DFT results

1T-VS2 [P-3m1], -1.2% uniaxial strain along [11-20]
functional: HSE06+D3(BJ)
lowest optical phonon frequency at Γ (imaginary shown as negative): 208.4 cm-1